DFT results

[r²SCAN] tetragonal Nb4N3 (No. 139), Nb-site Bi, most favorable crystallographically distinct site (remark: not checked against measurements): solution energy (against bulk Bi and bulk Nb) = 5.99 eV
[optB86b-vdW on r2SCAN geometries] TaSi2 (P6222), Ga on Ta's site (remark: not checked against measurements): solution energy (against bulk Ga and bulk Ta) = 4.07 eV
[PBEsol on r2SCAN geometries] an extra Zr atom in amorphous W39Si23N38, relaxed from the largest voids, mean over sites (remark: not checked against measurements; a learned potential made the glass; the glass settled further at some sites): solution energy (against bulk Zr) = -2.24 eV
[PBEsol on r2SCAN geometries] platinum interstitial in amorphous Ni55W45, geometry-optimized from the largest cavities, site average (remark: not checked against measurements; a learned potential made the glass): solution energy (against bulk Pt) = -0.66 eV
[PBEsol on r2SCAN geometries] interstitial Nb in a-SiN:H with 20 at.% H, charge state +2, E_F at midgap, averaged over the lowest-energy site of each cell (remark: not checked against measurements; the glass is a bond-switching model): solution energy (against bulk Nb) = 2.57 eV, solution energy (against a free Nb atom) = -5.13 eV
[RPBE on r2SCAN geometries] cubic PtAl2 (No. 225), Al-site Sc (remark: not checked against measurements): solution energy (against bulk Sc and bulk Al) = -0.03 eV
[optB86b-vdW on r2SCAN geometries] TiN (Fm-3m), Sc on Ti's site (remark: not checked against measurements): solution energy (against bulk Sc and bulk Ti) = -0.32 eV
[PBEsol on r2SCAN geometries] germanium interstitial in amorphous Ta3N5, charge state +4, E_F at midgap, averaged over the lowest-energy site of each cell (remark: not checked against measurements; a learned potential made the glass): solution energy (against bulk Ge) = -1.52 eV, solution energy (against a free Ge atom) = -5.67 eV
[r2SCAN+rVV10 on rescaled r2SCAN geometries] cubic CoSi (No. 198), He bound to the Co vacancy, 7 Si and 6 Co around He, counting the energy to form the vacancy, He dissolved from its own gas, removed Co placed in a pure Co reservoir (remark: not checked against measurements): solution energy (without zero-point energy) = 3.52 eV, solution energy (with zero-point energy from r2SCAN) = 3.65 eV
[optB86b-vdW on r2SCAN geometries] NbAl3 (I4/mmm), Fe on Al's site, the lowest of the inequivalent sites, rich limits set by the pure elements or spontaneous vacancies, ignoring other compounds (remark: not checked against measurements): solution energy (Nb-rich, Fe from bulk Fe) = 0.77 eV, solution energy (Al-rich, Fe from bulk Fe) = 1.33 eV
[r²SCAN] orthorhombic TiSi2 (No. 63), Ti-site Ru (remark: not checked against measurements): solution energy (against bulk Ru and bulk Ti) = 2.01 eV
[PBEsol on r2SCAN geometries] tetragonal IrO2 (No. 136), Ir-site vanadium, chemical potentials bounded by the elemental phases or spontaneous vacancy formation, competing compounds not considered (remark: not checked against measurements): solution energy (Ir-rich, V from bulk V) = -4.49 eV, solution energy (O-rich, V from bulk V) = -7.14 eV
[PBEsol on r2SCAN geometries] Ta2C (P-3m1), interstitial Rh (remark: not checked against measurements): solution energy (against bulk Rh) = 4.92 eV
[RPBE on r2SCAN geometries] cubic RuSi (No. 221), Si-site Cd (remark: not checked against measurements; may not be converged with the cell's size): solution energy (against bulk Cd and bulk Si) = 2.16 eV
[r²SCAN] iridium interstitial in amorphous ZrO2, charge state +2, E_F at midgap, averaged over the lowest-energy site of each cell (remark: not checked against measurements; a learned potential made the glass): solution energy (against bulk Ir) = 2.63 eV, solution energy (against a free Ir atom) = -4.47 eV
[optB86b-vdW on r2SCAN geometries] cubic ScAl (No. 221), Al-site Mn, chemical potentials bounded by the elemental phases or spontaneous vacancy formation, competing compounds not considered (remark: not checked against measurements): solution energy (Sc-rich, Mn from bulk Mn) = -0.23 eV, solution energy (Al-rich, Mn from bulk Mn) = 0.72 eV
[HSE06 on r2SCAN geometries] interstitial Ti in organosilicate glass (SiCOH) with CH2 making up a quarter of the inter-silicon bridges, charge state +2, E_F at midgap, averaged over the lowest-energy site of each cell (remark: not checked against measurements; the glass is a bond-switching model): solution energy (against a free Ti atom) = -2.28 eV
[PBEsol on rescaled RPBE geometries] cubic Ni (No. 225), interstitial B, FM, ground-state site, B–Ni CN = 6, μ_B from B2H6 less the released H2 (remark: the same calculation in RPBE missed its lab check on heats of solution): solution energy (without zero-point energy) = 0.22 eV, solution energy (with zero-point energy from RPBE) = -0.09 eV
[PBEsol on rescaled r2SCAN geometries] cubic Au (No. 225), B at a vacancy trap site, B with 5 Au neighbors, incl. vacancy formation, μ_B from α-rhombohedral B (remark: not checked against measurements): solution energy (without zero-point energy) = 2.12 eV
[optB86b-vdW on r2SCAN geometries] orthorhombic Ni2Si (No. 62), Si-site Ti, chemical potentials bounded by the elemental phases or spontaneous vacancy formation, competing compounds not considered (remark: not checked against measurements): solution energy (Ni-rich, Ti from bulk Ti) = -1.16 eV, solution energy (Si-rich, Ti from bulk Ti) = 0.45 eV
[optB86b-vdW on r2SCAN geometries] orthorhombic RhSi (No. 62), interstitial Pd (remark: not checked against measurements; it pushes an atom of Rh off its site): solution energy (against bulk Pd) = 2.63 eV
[optB86b-vdW on r2SCAN geometries] WN (Pm-3m), Cr on W's site (remark: not checked against measurements): solution energy (against bulk Cr and bulk W) = 0.49 eV
[optB86b-vdW on r2SCAN geometries] cubic NiSi2 (No. 225), interstitial Al (remark: not checked against measurements; it pushes an atom of Si off its site): solution energy (against bulk Al) = 3.04 eV
[RPBE on r2SCAN geometries] hexagonal ZrB2 (No. 191), interstitial Ag (remark: not checked against measurements; may not be converged with the cell's size; it pushes an atom of B off its site): solution energy (against bulk Ag) = 9.48 eV